First-principles data

Within r2SCAN+rVV10, P (space group #12) is found to have an effective hole mass along a direction tilted 14° from the normal to the b–c plane of 1.0 m₀, a hole effective mass along b of 2.1 m₀ and a mh* (14° from c) of 3.2 m₀. In the lab, P (black phosphorus, Cmce) shows a hole mass of 0.222 m_e (single crystal, cyclotron mass, field perpendicular to ac plane, 1.3-3.2 meV, cyclotron resonance).
Within r2SCAN+rVV10, LaNdRb2S4 (space group #10) is found to have a hole effective mass along the a axis of 0.88 m₀, a hole effective mass along b of 0.91 m₀ and an out-of-plane hole effective mass (⊥ ab) of 4.0 m₀.
Rb2CeAg2Se4 (space group C2/m) was studied in r2SCAN+rVV10, where its hole effective mass along b equals 0.47 m₀ and its hole effective mass along the a axis equals 6.5 m₀.
Within r2SCAN+rVV10, AlNSCl3 (space group P21/c) is found to have a hole effective mass at 15° from the c* axis of 5.2 m₀, a hole effective mass along b of 11 m₀ and a hole effective mass at 15 degrees from the crystallographic a direction of 14 m₀.
AcH8Li2Rh (space group #164) was studied in r2SCAN, where its valence-band hole effective mass within the ab plane equals 0.47 m₀ and its hole mass parallel to the c-axis equals 3.9 m₀.
CsCuCl2F (space group Fmmm) was studied in r2SCAN+rVV10, where its hole effective mass along the a axis equals 0.41 m₀, its hole effective mass along b equals 1.2 m₀ and its hole mass parallel to the c-axis equals 9.2 m₀.
Within r2SCAN+rVV10, Br4Cl3Nb3Se (space group #156) is found to have a valence-band hole effective mass within the ab plane of 8.0 m₀ and a hole mass parallel to the c-axis of 9.5 m₀.
Within r2SCAN+rVV10, NaSbSn3Te5 (space group #160) is found to have a valence-band hole effective mass within the ab plane of 0.32 m₀ and a hole mass parallel to the c-axis of 0.64 m₀.
Within r2SCAN+rVV10, Rb3Te2Tl (space group #72) is found to have a hole mass parallel to the c-axis of 1.5 m₀, a hole effective mass along the a axis of 2.2 m₀ and a hole effective mass along b of 3.9 m₀.
Within r2SCAN+rVV10, F14O10Re4Xe3 (space group #2) is found to have a hole effective mass along [10−1] of 4.8 m₀.
Within r2SCAN, LiNpO5Sr (space group #15) is found to have an effective mass of holes in a direction inclined at 11° to [10−1] of 1.5 m₀, a hole effective mass along b of 2.4 m₀ and an effective mass of holes in a direction inclined at 2° to [101] of 5.6 m₀.
Within r2SCAN+U+rVV10, Br5MnSrTl (space group #15) is found to have an effective hole mass along a direction tilted 11° from the normal to the b–c plane of 4.0 m₀, a hole effective mass along b of 11 m₀ and a mh* (11° from c) of 30 m₀.